Simulation summary

With r2SCAN, we obtain for La5Ni2Bi [I4/mcm] (remark: elastically unstable) a stiffness matrix element C11 of 47.0 GPa, a stiffness matrix element C12 of 53.8 GPa, a stiffness matrix element C13 of 39.1 GPa, a stiffness matrix element C33 of 64.0 GPa, a stiffness matrix element C44 of 0.0 GPa and a stiffness matrix element C66 of 11.8 GPa.
With r2SCAN+U, we obtain for SrTiVO5 [C2/c] (remark: elastically unstable) a stiffness matrix element C11 of 174 GPa, a stiffness matrix element C12 of 74.8 GPa, a stiffness matrix element C13 of 61.0 GPa, a stiffness matrix element C22 of 283 GPa, a stiffness matrix element C23 of 85.9 GPa and a stiffness matrix element C33 of 240 GPa.
With r2SCAN, we obtain for Rb2Zr3OF12 [R-3m] a stiffness matrix element C11 of 164 GPa, a stiffness matrix element C12 of 60.8 GPa, a stiffness matrix element C13 of 25.6 GPa, a stiffness matrix element C33 of 75.1 GPa, a stiffness matrix element C44 of 22.9 GPa and a stiffness matrix element C14 of -1.5 GPa.
Calculations on trititanium aluminide [Pm-3n] with r2SCAN yield a stiffness matrix element C11 of 204 GPa, a stiffness matrix element C12 of 64.7 GPa and a stiffness matrix element C44 of 55.3 GPa.
Calculations on TaWS4 [Cmm2] with r2SCAN+rVV10 (remark: elastically unstable) yield a stiffness matrix element C44 of -7.5 GPa, a stiffness matrix element C55 of 84.2 GPa and a stiffness matrix element C66 of 24.2 GPa.
Calculations on Ba2Ga2Ge2P [C2/m] with r2SCAN yield a stiffness matrix element C44 of 24.4 GPa, a stiffness matrix element C55 of 36.6 GPa, a stiffness matrix element C66 of 36.9 GPa, a stiffness matrix element C15 of -22.0 GPa, a stiffness matrix element C25 of -2.7 GPa and a stiffness matrix element C35 of 8.8 GPa.
Calculations on La4N2Te2S [C2/m] with r2SCAN+rVV10 yield a stiffness matrix element C46 of -0.2 GPa.
Calculations on ordered W0.2Mo0.8 [C2/m] with r2SCAN yield a stiffness matrix element C46 of -26.7 GPa.
Calculations on SrCaMn(PO4)2 [P-1] with r2SCAN+U yield a stiffness matrix element C24 of -1.9 GPa, a stiffness matrix element C25 of 3.7 GPa, a stiffness matrix element C26 of 5.6 GPa, a stiffness matrix element C34 of 11.6 GPa, a stiffness matrix element C35 of 10.8 GPa and a stiffness matrix element C36 of 4.7 GPa.
Calculations on CuGeF6 [P21/c] with r2SCAN yield a stiffness matrix element C44 of 23.2 GPa, a stiffness matrix element C55 of 41.9 GPa, a stiffness matrix element C66 of 29.6 GPa, a stiffness matrix element C15 of 1.3 GPa, a stiffness matrix element C25 of 11.9 GPa and a stiffness matrix element C35 of 21.0 GPa.
With r2SCAN, we obtain for Sc8PdAg2 [C2/m] a stiffness matrix element C46 of 0.3 GPa.
Calculations on Sc4Pd2CuZn [R-3m] with r2SCAN yield a stiffness matrix element C11 of 160 GPa, a stiffness matrix element C12 of 80.3 GPa, a stiffness matrix element C13 of 74.0 GPa, a stiffness matrix element C33 of 165 GPa, a stiffness matrix element C44 of 36.8 GPa and a stiffness matrix element C14 of -5.9 GPa.